First-principles data

r²SCAN predicts that CaPd5AlGa in Fmm2, no. 42 has a V/N of 15.8 Å³ per atom.
rev-vdW-DF2 predicts that In4Al2N3Sb3 in P3m1, no. 156 (external pressure of 1.5 GPa) has a V/N of 20.3 Å³ per atom.
BEEF-vdW gives LaCoIn6 in P4/mmm, no. 123 a V/N of 25.5 Å³ per atom.
GGA-PBEsol predicts that La3Cu4In4 in I-43m, no. 217 has a V/N of 22.2 Å³ per atom.
r2SCAN+rVV10 predicts that MnGa2Al6 in P-62m, no. 189 has a V/N of 15.3 Å³ per atom.
SevenNet-0 (machine-learned potential) predicts that magnesium hexafluorozirconate (MgZrF6) in P4/mmm, no. 123 has a V/N of 17.1 Å³ per atom.
PET-MAD-S 1.6+D3(BJ) (machine-learned potential) predicts that Cu2ZnSnSSe3 in P1, no. 1 (uniaxial strain ε = -1.5% along [001]) has a V/N of 21.8 Å³ per atom.
GGA-PBEsol gives Ca2IrZnC in P4/mmm, no. 123 (external pressure of 15 GPa) a V/N of 16.6 Å³ per atom.
rev-vdW-DF2 gives GeCl3 in R-3, no. 148 (external pressure of 1 GPa) a V/N of 27.3 Å³ per atom.
LDA gives CsBaBi in P4/nmm (at 3 GPa) a V/N of 42.3 Å³ per atom.
r²SCAN predicts that Sn3Mg2Se2Te3 in Immm, no. 71 (+1.5% equibiaxial strain in (001)) has a V/N of 28.7 Å³ per atom.
PET-MAD-S 1.6 (machine-learned potential) predicts that BaAg2SiO3Se in Cmm2, no. 35 (+1% equibiaxial strain in (100)) has a V/N of 18.0 Å³ per atom.